Simulation summary

Within r2SCAN, La4Ru3C5 in C2/m is found to have an interband imaginary permittivity ε″ at 0.5 eV of 62, an interband imaginary permittivity ε″ at 0.75 eV of 38, an interband imaginary permittivity ε″ at 1 eV of 22, an interband imaginary permittivity ε″ at 1.25 eV of 19, an interband imaginary permittivity ε″ at 1.5 eV of 15 and an interband imaginary permittivity ε″ at 2 eV of 15. Y2ZrGaN in P4/mmm was studied in r2SCAN, where its interband imaginary permittivity ε″ at 3 eV equals 12 and its interband imaginary permittivity ε″ at 5 eV equals 7.5. Within r2SCAN, BaNiIrGe2 in I-4m2 is found to have an interband imaginary permittivity ε″ at 3 eV of 9.8 and an interband imaginary permittivity ε″ at 5 eV of 6.7. La8NiAu2 in C2/m was studied in r2SCAN, where its interband imaginary permittivity ε″ at 0.5 eV equals 101, its interband imaginary permittivity ε″ at 0.75 eV equals 66, its interband imaginary permittivity ε″ at 1 eV equals 49, its interband imaginary permittivity ε″ at 1.25 eV equals 40, its interband imaginary permittivity ε″ at 1.5 eV equals 34 and its interband imaginary permittivity ε″ at 2 eV equals 22.